We ran vdW-DF-cx on Fe2Co2SiGe in Pmn21, #31 and found that its net moment is 0.89 μB/atom.
When a neutral As self-interstitial in In2GaAs3 in P21, #4 (24-atom supercell, referenced to the pure elements) is calculated with GGA-PBEsol (remark: doubtful), the defect formation energy is 2.11 eV.
When Zr2Ni2Au in P4/mbm, #127 is calculated with EAM (force field) (remark: doubtful: it relaxed to a cell whose proportions differ from the given one's by over 8%), the lowest optical phonon at the zone centre (negative if imaginary) is 57.64 cm⁻¹.
When P replacing C in Hf4TiC2N3 in Immm, #71 (sublattice concentration 1/6) is calculated with r²SCAN, the lattice constant a is 3.233 Å, the lattice constant b is 4.578 Å, the lattice constant c is 16.15 Å, the mean distance from the doped site to its 6 nearest neighbours is 2.436 Å and the change in volume per atom is 3.048 %.
We ran r²SCAN on In4Cu4BiSb3 in P-43m, #215 and found that its energy of formation is 0.04 eV/atom.
When a two-dimensional (2D) nanosheet of Ge2ZrF8 in C2/m, #12 (thickness 1 layer) is calculated with rVV10, the cleavage energy is 0.28 J/m2.
We ran r²SCAN+rVV10 on a two-dimensional (2D) nanosheet of ScInTe3 in Cmc21, #36 (thickness 1 layer) and found that its mean electron mass is 0.32 m_e.
When GaNbO4 in I41md is calculated with GGA-PBEsol, the bulk modulus is 212 GPa.
When the (11-20) surface of Sr2AgO2Br in R-3m (4.0 Å film) is calculated with HSE, the computed band gap is 3.24 eV.
We ran r²SCAN-L on As replacing Te (site 6 of 7) in CdHg6Te7 in Cm, #8 (sublattice concentration 1/21) (remark: doubtful: it includes the strain energy of another functional's geometry) and found that its substitution energy is 0.98 eV.
When Hf4Te3SeH4I4 in R3m, #160 is calculated with r²SCAN+D3(BJ), the volume is 22.2 Å³/atom.
We ran HSE on Cu2FeAlO4(11-20) in P-3m1, #164 (4.2 Å thick film) (remark: doubtful: the result may owe much to the strain of another method's geometry) and found that its electron affinity is 4.18 eV.
When GeSi2(110) in I41/amd, #141 (H-passivated thin film, t = 8.3 Å) is calculated with HISS, the electron affinity is 3.24 eV.
When TbTlSe2(11-20) in R-3m, #166 (6.2 Å thick film) is calculated with GGA-PBEsol, the electron affinity is 4.04 eV.
We ran GGA-PBEsol on Co4Ni5(100) in I4/mmm, #139 (11.0 Å thick film) and found that its net moment is 1.13 μB/atom.
We ran HSE on TiBi in P213, #198 and found that its volume is 21.1 Å³/atom.
We ran r²SCAN+SOC on Al replacing In in Sr8MgIn2 in Immm, #71 (sublattice concentration 1/6) and found that its density of states within about 0.4 eV of the Fermi level is 0.799 states/eV per atom.
When As4SO3 in P1 is calculated with r²SCAN+D3(BJ), the mean electron mass is 0.55 m_e.
We ran rev-vdW-DF2 on PbHfO3(110) in C2/m, #12 (11.2 Å thick film) (remark: doubtful: it includes the strain energy of another functional's geometry) and found that its surface energy is 0.80 J/m2.
We ran v2-sregTM on In3Ga2Te5(110) in I4/mmm, #139 (6.1 Å thick film) and found that its work function is 4.45 eV.
We ran MS2 on Ga2AlPAs2(010) in Imm2, #44 (17.8 Å thick film) and found that its ionization energy is 5.37 eV.
When MgZn2S2Se(010) in Imm2, #44 (11.8 Å thick film) is calculated with HSE, the surface energy is 0.47 J/m2.
When Pb3Zn2S5(010) in C2/m, #12 (8.2 Å thick film) is calculated with HSEsol+SOC, the ionization energy is 5.51 eV.
When Cd replacing Ge in MnGaGe in P4/nmm, #129 (sublattice concentration 1/8) is calculated with SOGGA11, the density of states within about 0.4 eV of the Fermi level is 0.559 states/eV per atom, the spin polarisation near the Fermi level is -35.41 %, the net spin moment of the cell is 14.35 μB and the largest spin moment on one atom is 1.832 μB.
We ran r²SCAN-L on N substituting for C in TiTaC2 in I41/amd (1 in 16) and found that its density of states within about 0.4 eV of the Fermi level is 0.288 states/eV per atom.
When Mg replacing Na (site 3 of 3) in Na5NpO6 in C2/m, #12 (sublattice concentration 1/15) is calculated with HSE (remark: doubtful: the run may have ended in a false, metastable or unconverged electronic or spin state), the computed widest gap near the Fermi level is 2.183 eV, the computed gap between filled and empty levels is 2.183 eV and the largest spin moment on one atom is 0.666 μB.
When Mn2Co2Ni5 in C2/m, #12 is calculated with GGA-PBEsol, the computed band gap is 0.00 eV.
We ran r²SCAN on a neutral In-on-Co antisite in CoCuIn2 in P6/mmm, #191 (cell size N_atoms = 36) and found that its mean outward shift of the defect site's first shell of neighbours is 0.120 Å and its largest shift of a host atom is 0.179 Å.
When the (100) surface of ScAlO3 perovskite in Pnma (7.8 Å film) is calculated with r²SCAN, the ionization energy is 6.71 eV.
When a neutral K vacancy in KB3H8 in Cmcm (72-atom cell, from the pure elements) is calculated with GGA-PBEsol, the defect formation energy is 4.91 eV.
We ran HSE on AgZnInSe3 in Cm, #8 and found that its volume is 26.5 Å³/atom.
When a sheet of GeP in R3m (1 layer) is calculated with GGA-PBEsol, the ionization energy is 5.85 eV.